PBE gives ordered Hf0.5Zr0.5O2 in I4_1/a (shear strain of +4.5% between the [110] and [001] directions) an elastic strain energy of 0.970 meV atom⁻¹ and a shear component of the stress tensor of 0.541 GPa.
PBE0@PBE predicts that PbSi2C3 in Imm2 (+2.4% strain along the [010] axis, no transverse cell relaxation) has a calculated direct band gap of 1.885 eV.
PBE predicts that ordered InAs0.5Sb0.5 in P-4m2 (pressure: 1.5 GPa) has a lowest zone-centre optic mode frequency (negative when imaginary) of 40.05 cm⁻¹.
PBEsol gives YScPb in I4/mmm a volume per atom of 26.5 A^3/atom.